Calculated properties

| Formula | Space group | Functional | Result |
|---|---|---|---|
| Cs₂AuIF₈ | Immm | r2SCAN | computed smallest direct band-gap energy E_g,dir 2.02 eV; computed band gap including spin-orbit coupling 2.14 eV |
| RbPbMnCl₅ | C2/c | r²SCAN+U+rVV10 | manganese electric field gradient (V_zz) 1.88 ×10²¹ V/m²; η_Q(Mn) 0.72; absolute value of the nuclear quadrupole coupling constant of manganese 15.0 MHz; highest nuclear quadrupole resonance frequency of manganese 4.15 MHz |